compound  symmetry  case  functional  remark  result
tetragonal LaPd6Bi  P4/mmm  substitutional silicon on the bismuth site (SiBi), 1 in 4  PBEsol  -  substitution energy -0.37 eV
trigonal Mg7Pd2Ag(11-20)  P3m1  9.2 Å film  optPBE-vdW  doubtful: it includes the strain energy of another functional's geometry  surface energy 0.76 J/m²
orthorhombic SrCaHgP2  Cmc21  -  r2SCAN  -  lattice constant a 4.261 Å; lattice constant b 16.84 Å; lattice constant c 6.928 Å
monoclinic SbS2  C2/m  substitutional tellurium on the antimony site (TeSb) (site 2 of 2), 1 in 12  r2SCAN+D3(BJ)-ATM  -  substitution energy 1.92 eV
AuBe5-type UNi5  -  neutral uranium-on-nickel antisite (UNi) (6-fold site), 24-atom cell  r2SCAN  -  mean outward shift of the defect site's first shell of neighbours 0.064 Å; largest shift of a host atom 0.111 Å
tetragonal Ni6AuCu2Sn3  I4/mmm  neutral hydrogen interstitial (H_i), 24-atom cell, from the pure elements  r2SCAN+rVV10  -  formation energy 0.52 eV
trigonal In3Al2GaAs3Sb3  P31m  -  evGW@r2SCAN  -  calculated band gap 0.60 eV
Rb2CuF5  P4/mmm  -  LC-ωPBE  doubtful  calculated widest gap near the Fermi level 8.920 eV
cubic Mg8SiGe3  Pm-3m  neutral germanium self-interstitial (Ge_i), 24-atom cell  r2SCAN  -  calculated gap between filled and empty levels 0.000 eV
HfTi2C2N  I4mm  neutral H interstitial, 30-atom cell  HISS  -  density of states within about 0.4 eV of the Fermi level 0.185 states/eV per atom
La2YIn3Te6  C2/m  -  r2SCAN  -  formation energy -1.22 eV per atom
tetragonal PdPt3Ni4Sn8  I4mm  -  vdW-DF2  doubtful: the cell and its end members may not have kept one structure  energy of mixing from PdNiSn2 and PtNiSn2 in the P4mm structure -0.240 meV/atom